Within DFT (PBEsol), a thin (010)-oriented layer of PdNb3 (about 9 Å thick ({110} on the underlying cubic axes)) is found to have a DOS near EF (about ±0.2 eV) of 1.028 states/eV per atom.
Within r2SCAN meta-GGA, the (110) surface of Y2RhPd (Fm-3m) (7.3 Å film) is found to have a mean nearest-neighbor separation of 2.907 angstrom, an extent of the slab's atomic coordinates along the surface normal of 4.915 angstrom and a minimum atomic pair distance r_min of 2.794 angstrom.
AuPd2 (001) (C2/c, #15) (6.9 Å film) was studied in OFR2, where its E_vac − EF equals 5.37 eV.
Within DFT (PBEsol), SnGe2Si5 (P-42m) is found to have a Hill shear modulus of 50.78 GPa, a Young's modulus E in the Hill approximation of 125.1 GPa, a C11 of 128.3 GPa, a C12 of 52.22 GPa, a C13 of 52.57 GPa and a C33 of 128.8 GPa.